Simulation summary

According to r2SCAN+rVV10, monoclinic Br7Ta3Te (space group Cm, No. 8) has an in-plane electron mass of 3.4 m₀, an electron effective mass for density of states calculations of 2.7 m₀, a conduction-band effective DOS at 300 K of 1.1e+20 cm^-3, a splitting between the lowest and second-lowest conduction bands of 0.99 eV, a hole effective mass m_h* of 7.4 m₀ and a hole eff. mass (in-plane) of 6.5 m₀. At the r2SCAN+rVV10 level, monoclinic AgCl6Sb (space group C2/m, No. 12) shows an in-plane electron mass of 1.6 m₀, an electron effective mass for density of states calculations of 3.5 m₀, a conduction-band effective DOS at 300 K of 1.7e+20 cm^-3, a splitting between the lowest and second-lowest conduction bands of 2.97 eV, a hole effective mass m_h* of 1.6 m₀ and a hole eff. mass (in-plane) of 1.2 m₀. According to r2SCAN+rVV10, UBr3Cl (space group C2/m) has an in-plane electron mass of 3.5 m₀, an electron effective mass for density of states calculations of 2.5 m₀, a conduction-band effective DOS at 300 K of 9.9e+19 cm^-3, a ΔE to next CB (same spin) of 0.09 eV, a separation between E_c↑ and E_c↓ of 0.97 eV and a hole effective mass m_h* of 17 m₀. At the r2SCAN+U+rVV10 level, monoclinic I4MgMn (space group C2/m, No. 12) shows an in-plane electron mass of 0.99 m₀, an electron effective mass for density of states calculations of 4.0 m₀, a conduction-band effective DOS at 300 K of 2e+20 cm^-3, a ΔE to next CB (same spin) of 0.39 eV, a hole effective mass m_h* of 1.1 m₀ and a hole eff. mass (in-plane) of 0.77 m₀.